Within HSE, an O vacancy near the interface of Al2O3 on cation-terminated In0.5Ga0.5As(001) (0.1 Å into the In0.5Ga0.5As from interface 1, the upper cation-terminated (001) face of In0.5Ga0.5As against Al2O3) (remark: one site in one model; one charge is only metastable; this method missed its lab check) is found to have a transition level above valence band of In0.5Ga0.5As (+2/+1) of -0.18 eV, a transition level above valence band of In0.5Ga0.5As (+2/0) of -0.26 eV, a transition level above valence band of In0.5Ga0.5As (+1/0) of -0.33 eV, a transition level above valence band of In0.5Ga0.5As (0/-1) of 2.84 eV, a transition level above valence band of In0.5Ga0.5As (0/-2) of 2.01 eV and a transition level above valence band of In0.5Ga0.5As (-1/-2) of 1.18 eV.